Computed values

DFT (PBEsol) gives Zn4S2SeTe in Pm (+1.6% axial strain in the [100] direction) a volume of 22 Å^3/atom.